Computed values

Crystal  Symmetry  Method  Result
Na3Ba2USe6  C2/m, No. 12  r²SCAN+rVV10  largest sphere-integrated spin magnetic moment 1.35 μB
monoclinic NaCrTiS$_{4}$  Cm  r2SCAN  largest sphere-integrated spin magnetic moment 2.69 μB
monoclinic GdV$_{2}$O$_{4}$  C2  r²SCAN+U  largest sphere-integrated spin magnetic moment 6.83 μB; energy of the lowest competing magnetic order relative to the lowest altermagnetic order -0.2 meV per magnetic atom
Au2UI8  P-1, No. 2  r²SCAN+rVV10  largest sphere-integrated spin magnetic moment 1.51 μB
orthorhombic Co$_{2}$N (dicobalt nitride)  Pbcn  r2SCAN  largest sphere-integrated spin magnetic moment 1.11 μB; splitting between spin-up and spin-down bands averaged over the top 1 eV of filled states 0.037 eV; avg. spin splitting (CBM to CBM + 1 eV) 0.057 eV; highest degree of spin polarisation of an electric current 16 %; energy of the lowest competing magnetic order relative to the lowest altermagnetic order 1.9 meV per magnetic atom
monoclinic C$_{4}$H$_{9}$CuNO$_{3}$  P2$_{1}$/c  r²SCAN+rVV10  largest sphere-integrated spin magnetic moment 0.64 μB; energy of the lowest competing magnetic order relative to the lowest altermagnetic order -14 meV per magnetic atom
cubic TiFeCoGe  F$\bar{4}$3m  r2SCAN  largest sphere-integrated spin magnetic moment 1.45 μB
La2MnAl3  P63/mmc  r2SCAN  largest sphere-integrated spin magnetic moment 3.94 μB; energy of the lowest competing magnetic order relative to the lowest altermagnetic order -115 meV per magnetic atom
cubic Cs$_{2}$LiMn(CN)$_{6}$  Fm$\bar{3}$m  r2SCAN  largest sphere-integrated spin magnetic moment 1.63 μB
orthorhombic TiBrCl  Pmn2$_{1}$  r²SCAN+U+rVV10  largest sphere-integrated spin magnetic moment 1.56 μB; energy of the lowest competing magnetic order relative to the lowest altermagnetic order -0.5 meV per magnetic atom
LiVHP2O7  P-1  r²SCAN+U  largest sphere-integrated spin magnetic moment 2.27 μB
orthorhombic ZrNbCo  Imma  r2SCAN  largest sphere-integrated spin magnetic moment 1.05 μB; energy of the lowest competing magnetic order relative to the lowest altermagnetic order -11 meV per magnetic atom
orthorhombic Sc$_{3}$Mg$_{4}$In  Immm  r2SCAN  largest sphere-integrated spin magnetic moment 0.51 μB
monoclinic CoNb$_{4}$C$_{2}$S$_{4}$  P2/m  r2SCAN  largest sphere-integrated spin magnetic moment 1.75 μB
tetragonal CaY$_{3}$  P4/mmm  r2SCAN  largest sphere-integrated spin magnetic moment 0.13 μB
Ni3Te2Se4  C2/m  r2SCAN  largest sphere-integrated spin magnetic moment 1.02 μB